solution equilibrium [La(SO4)(H2O)8]^+ + SO4^2- <=> [La(SO4)2(H2O)7]^- + H2O (water as solvent), ligand, in any protonation state: sulfate by r2SCAN-D4/SMD//B3LYP-D4 with no outer waters (remark: the same calculation in ωB97M-V/SMD missed its lab check; the method's mean absolute error on like measurements is 10.1 log units) => log10 of the binding constant at 25 °C 8.4
addition of one C2H4NO2⁻ ligand to [Sn(C2H4NO2)(H2O)2]⁺ in water to form neutral [Sn(C2H4NO2)2] with loss of 2 H2O, ligand, in any protonation state: glycinate by r2SCAN-D4/SMD//B3LYP-D4 with no outer waters (remark: the same calculation in ωB97M-V/SMD missed its lab check; the method's mean absolute error on like measurements is 10.1 log units) => log10 of the binding constant at 25 °C 14.3
reaction [Ir(H2O)6]³⁺ + C2H7NO ⇌ [Ir(C2H7NO)(H2O)4]³⁺ + 2 H2O in aqueous solution, ligand, in any protonation state: ethanolamine by PBE0-D3(BJ)/SMD//B3LYP-D4 with 12 explicit outer waters (remark: the same calculation in ωB97M-V/SMD missed its lab check; the method's mean absolute error on like measurements is 3.3 log units) => log10 of the binding constant at 25 °C 12.4
[Fe(H2O)6]³⁺ + C5H10NO2S⁻ ⇌ [Fe(C5H11NO2S)(OH)(H2O)4]²⁺ + H2O in water, ligand, in any protonation state: L-methioninate by ωB97M-V/SMD//B3LYP-D4 with no outer waters (remark: this method missed its lab check; the method's mean absolute error on like measurements is 9.3 log units) => log10 of the binding constant at 25 °C 22.6, standard Gibbs energy of reaction at 25 °C -129.0 kJ/mol
binding of the C5H7O2⁻ anion to [VO(H2O)5]²⁺ yielding [VO(C5H7O2)(H2O)3]⁺ + 2 H2O in water, ligand, in any protonation state: acetylacetonate by r2SCAN-D4/SMD//B3LYP-D4 with no outer waters (remark: the same calculation in ωB97M-V/SMD missed its lab check; the method's mean absolute error on like measurements is 10.1 log units) => log10 of the binding constant at 25 °C 23.9
binding of C2O4²⁻ to [Mo(H2O)6]³⁺ in water to give [Mo(C2O4)(H2O)4]⁺ and 2 H2O, ligand, in any protonation state: oxalate by ωB97M-V/C-PCM//B3LYP-D4 with no outer waters (remark: the same calculation in ωB97M-V/SMD missed its lab check) => log10 of the binding constant at 25 °C 36.5
binding equilibrium C6H5O7³⁻ + [Ba(H2O)9]²⁺ ⇄ [Ba(C6H5O7)(H2O)5]⁻ + 4 H2O (aqueous), ligand, in any protonation state: citrate by PBE0-D3(BJ)/SMD//B3LYP-D4 with no outer waters (remark: the same calculation in ωB97M-V/SMD missed its lab check; the method's mean absolute error on like measurements is 10.0 log units) => log10 of the binding constant at 25 °C 12.9
the aqueous equilibrium [Ni(H2PO4)2(H2O)4] + H2PO4⁻ ⇌ [Ni(H2PO4)3(H2O)3]⁻ + H2O, ligand, in any protonation state: phosphate by LC-ωPBE-D3(BJ)/SMD//B3LYP-D4 with no outer waters (remark: the same calculation in ωB97M-V/SMD missed its lab check; the method's mean absolute error on like measurements is 10.4 log units) => log10 of the binding constant at 25 °C 3.6